CuV2S4 (Fd-3m): calculated and measured properties

Lattice constant a. Experiment gives 9.824 Å (spinel). Calculations give 9.803 Å with HSEsol, 9.878 Å with MS2, 9.948 Å with BEEF-vdW, 9.696 Å with PBE+D3, 9.769 Å with HSE06+D3, 9.857 Å with DFT (r2SCAN), 9.921 Å with PBE0, 9.798 Å with r²SCAN+D3, 9.706 Å with DFT-PBEsol, 9.922 Å with hybrid DFT (HSE06), 9.99 Å with RPBE, 9.759 Å with vdW-DF3-opt2, 9.836 Å with DFT-PBE and 9.718 Å with vdW-DF-cx.

Band gap. Experiment gives 0 eV (spinel, a metal, no gap). Calculations give 0.00 eV with r²SCANh, 0.00 eV with hybrid DFT (HSE06), 0.00 eV with PBE+D3, 0.00 eV with rev-vdW-DF2, 0.00 eV with PBE+U, 0.00 eV with DFT-PBEsol, 0.00 eV with DFT-PBE, 0.00 eV with revPBE, 0.00 eV with vdW-DF2, 0.00 eV with PBE0, 0.00 eV with DFT (r2SCAN), 0.00 eV with vdW-DF3-opt2, 0.00 eV with r²SCAN+D4 and 0.00 eV with B3LYP.

Density. Experiment gives 4.12 g/cm³ (spinel, X-ray density). Calculations give 4.12 g/cm³ with r²SCAN+rVV10, 4.1 g/cm³ with DFT-PBE, 4.266 g/cm³ with DFT-PBEsol and 4.07 g/cm³ with DFT (r2SCAN).